DFT results

Formula; Symmetry; Case; Theory; Remark; Result; experiment
orthorhombic Mg₂GeSiN₄; Pmn2₁; 600 K; r2SCAN meta-GGA; -; "median free path (heat carriers) 92 nm; median speed (heat carriers) 4.8 km/s; median lifetime (heat carriers) 17 ps"; -
monoclinic Sr₂AgB₂O₆; C2/m; 300 K; r2SCAN meta-GGA; -; "median free path (heat carriers) 9.7 nm; median speed (heat carriers) 2.4 km/s; median lifetime (heat carriers) 3.7 ps"; -
orthorhombic SiTe (silicon monotelluride); Cmc2₁; -; r2SCAN+SOC; The undoped crystal's own electrons and holes change the coefficient by 10 μV/K or more up to 10¹⁸ per cm³ at 600 K and up to 10¹⁹ at 900 K, and the second set's often at heavier doping and lower temperature too. Those values, of which some even have their sign reversed, hang on the gap, and on giving electrons and holes the same relaxation time. r2SCAN usually makes a gap too narrow. HSE06 gives these bands a gap of 0.91 eV; "undoped Seebeck coefficient with scattering by density of states (300 K) -840 μV/K; undoped Seebeck coefficient with scattering by density of states (600 K) -502 μV/K; undoped Seebeck coefficient with scattering by density of states (900 K) -352 μV/K"; -
rhombohedral OsCa₃LiO₆; R3̄c; -; r2SCAN and HSE06; -; "electronic permittivity 4.16; ionic permittivity 10.8; refractive index 2.04; birefringence 0.000; reflectance below the gap 0.117; electronic polarisability 16.3 Å³ per formula unit"; -
ScH3; Fm-3m; holes; r2SCAN+SOC; The undoped crystal's own electrons and holes change the coefficient by 10 μV/K or more up to 10²¹ per cm³ at 300 K, up to 10²¹ at 600 K and up to 10²¹ at 900 K, and the second set's often at heavier doping and lower temperature too. Those values, of which some even have their sign reversed, hang on the overlap, and on giving electrons and holes the same relaxation time. r2SCAN can close a real gap. HSE06 gives these bands no gap; "Seebeck coefficient at 600 K (doping 1e+18 per cm³) -9 μV/K; Seebeck coefficient at 600 K (doping 1e+19 per cm³) -9 μV/K; Seebeck coefficient at 600 K (doping 1e+20 per cm³) -8 μV/K; Seebeck coefficient at 600 K (doping 1e+21 per cm³) 3 μV/K"; -
monoclinic CsAsOF₄; P2₁/c; -; r2SCAN meta-GGA; -; "electron Frohlich coupling 5.87; mean longitudinal polar phonon 28 meV"; -
hexagonal AuAgY₂O₄; P6̄m2; holes; HSE06+SOC; -; "Seebeck coefficient at 600 K (doping 1e+18 per cm³) 776 μV/K; Seebeck coefficient at 600 K (doping 1e+19 per cm³) 577 μV/K; Seebeck coefficient at 600 K (doping 1e+20 per cm³) 378 μV/K; Seebeck coefficient at 600 K (doping 1e+21 per cm³) 170 μV/K"; -
Mg2FeSbO6; R3; at 300 K; r2SCAN+U; -; "lattice thermal conductivity (a) 12 W/(m K); lattice thermal conductivity (b) 12 W/(m K); lattice thermal conductivity (c) 13 W/(m K)"; -
ScGa(BO3)2; R-3; holes; r2SCAN+SOC; -; "Seebeck coefficient at 900 K (doping 1e+18 per cm³) 876 μV/K; Seebeck coefficient at 900 K (doping 1e+19 per cm³) 677 μV/K; Seebeck coefficient at 900 K (doping 1e+20 per cm³) 479 μV/K; Seebeck coefficient at 900 K (doping 1e+21 per cm³) 282 μV/K"; -
NbF4; I4/mmm; at 300 K; r2SCAN+rVV10; -; "lattice thermal conductivity (a) 5.7 W/(m K); lattice thermal conductivity (b) 5.7 W/(m K); lattice thermal conductivity (c) 1.8 W/(m K)"; -
monoclinic Pd₂Ni₂Zr₃Sb₄; Pm; electrons; r2SCAN+SOC; The undoped crystal's own electrons and holes change the coefficient by 10 μV/K or more up to 10²¹ per cm³ at 300 K, up to 10²¹ at 600 K and up to 10²¹ at 900 K, and the second set's often at heavier doping and lower temperature too. Those values hang on the overlap, and on giving electrons and holes the same relaxation time. HSE06 gives these bands no gap; "Seebeck coefficient at 300 K (doping 1e+18 per cm³) -23 μV/K; Seebeck coefficient at 300 K (doping 1e+19 per cm³) -23 μV/K; Seebeck coefficient at 300 K (doping 1e+20 per cm³) -24 μV/K; Seebeck coefficient at 300 K (doping 1e+21 per cm³) -26 μV/K"; -
monoclinic BaSiS₃; C2/c; -; r2SCAN+rVV10; -; "mean phonon frequency (Ba) 80 cm-1; mean phonon frequency (Si) 391 cm-1; mean phonon frequency (S) 230 cm-1"; -
CNAS (NbAl₃Ca₃Si₂O₁₄); -; -; r2SCAN meta-GGA; -; "mean on site force constant (Ca) 108 N/m; mean on site force constant (Al) 415 N/m; mean on site force constant (Nb) 520 N/m; mean on site force constant (Si) 758 N/m; mean on site force constant (O) 289 N/m"; -
MnAl2Te4; I-42m; at 600 K; r2SCAN+rVV10; -; "lattice thermal conductivity (a) 3.5 W/(m K); lattice thermal conductivity (b) 3.5 W/(m K); lattice thermal conductivity (c) 1.8 W/(m K)"; -
monoclinic ZrTeSe₄; P2/m; -; r2SCAN and r2SCAN+rVV10; -; highest polar longitudinal frequency 246 cm-1; -
tetragonal CdTl₂GeTe₄; I4̄2m; holes; HSE06+SOC; -; "Seebeck coefficient at 300 K (doping 1e+18 per cm³) 419 μV/K; Seebeck coefficient at 300 K (doping 1e+19 per cm³) 226 μV/K; Seebeck coefficient at 300 K (doping 1e+20 per cm³) 71 μV/K; Seebeck coefficient at 300 K (doping 1e+21 per cm³) 29 μV/K"; -
Cr2S3; P21/m; at 300 K; r2SCAN meta-GGA; -; "lattice thermal conductivity (a) 8.6 W/(m K); lattice thermal conductivity (b) 20 W/(m K); lattice thermal conductivity (c) 8.4 W/(m K)"; Cr2S3 (phase not stated): thermal conductivity 2.43 W/(m K)
trigonal IrCrYO₆; P3̄1c; 300 K; r2SCAN+U; -; "lattice thermal conductivity within one 100 nm grain (a) 5.4 W/(m K); lattice thermal conductivity within one 100 nm grain (b) 5.4 W/(m K); lattice thermal conductivity within one 100 nm grain (c) 4.4 W/(m K)"; -
monoclinic MnGeO₃ (manganese metagermanate); C2/c; 300 K; r2SCAN+U; -; "lattice thermal conductivity (a) 5.0 W/(m K); lattice thermal conductivity (b) 4.5 W/(m K); lattice thermal conductivity (c) 6.5 W/(m K)"; -
monoclinic La₃NTe₃; C2/m; -; r2SCAN+rVV10; has imaginary modes; "most imaginary phonon frequency -11 cm-1; highest phonon frequency 503 cm-1; highest longitudinal phonon frequency at gamma 503 cm-1"; -
Sr2ZnAsN; P21/m; -; r2SCAN meta-GGA; -; "electronic permittivity 7.56; ionic permittivity 9.17; refractive index 2.75; birefringence 0.499; reflectance below the gap 0.218; electronic polarisability 18.5 Å³ per formula unit"; -
PbMgF6; R-3; at 600 K; r2SCAN meta-GGA; -; "frequency below which heat is carried in 100 nm grains (50%) 52 cm-1; frequency below which heat is carried in 100 nm grains (90%) 169 cm-1"; -
trigonal FeMgTeO₆; P312; -; r2SCAN+U; -; "mean on site force constant (Mg) 97 N/m; mean on site force constant (Fe) 397 N/m; mean on site force constant (Te) 698 N/m; mean on site force constant (O) 232 N/m"; -
zircon-type thulium phosphate; -; -; r2SCAN meta-GGA; -; "rms displacement along one axis at 0 K (Tm) 0.028 Å; rms displacement along one axis at 0 K (P) 0.037 Å; rms displacement along one axis at 0 K (O) 0.054 Å"; -